Calculated properties

According to RPBE, ordered In₀.₅Ga₀.₅As (R-3m) (on the lattice of InGaTe2) has a DOS within ~0.2 eV of EF of 0.771 states/eV per atom and a mean Fermi velocity ⟨vF⟩ of 6.068 10⁵ m/s.
According to DFT-r2SCAN, ordered Hf₀.₅Zr₀.₅N (P4/mmm) has a DOS within ~0.2 eV of EF of 0.299 states/eV per atom and a mean Fermi velocity ⟨vF⟩ of 10.42 10⁵ m/s.
At the AM05 level, B2 TiCo (Pm-3m) (remark: doubtful) shows a DOS within ~0.2 eV of EF of 1.351 states/eV per atom and a mean Fermi velocity ⟨vF⟩ of 3.269 10⁵ m/s.
At the vdW-DF-cx level, BaTi₂HfO₆ (R32) shows a DOS within ~0.2 eV of EF of 0.377 states/eV per atom, a spin polarisation in the vicinity of the Fermi level of 53.34 % and a maximum site-projected spin moment of 0.696 μB.
At the r2SCAN+rVV10 level, MnFePt₂ (I-4m2) shows a DOS within ~0.2 eV of EF of 0.485 states/eV per atom, a mean Fermi velocity ⟨vF⟩ of 4.461 10⁵ m/s, a spin polarisation in the vicinity of the Fermi level of 40.95 % and a maximum site-projected spin moment of 3.923 μB.
According to DFT (LDA), Pt₃Se₄Te₂ (P-3m1) (+1.5% biaxial strain in the (0001) plane) (remark: doubtful: the k-mesh, or the interpolation on it, may be too coarse) has a DOS within ~0.2 eV of EF of 0.311 states/eV per atom.
At the DFT-PBE level, W₂Ag (Cmmm) shows a DOS within ~0.2 eV of EF of 0.474 states/eV per atom.
According to PW91, PdNi3SiGe3 (Pm) has a DOS within ~0.2 eV of EF of 0.308 states/eV per atom.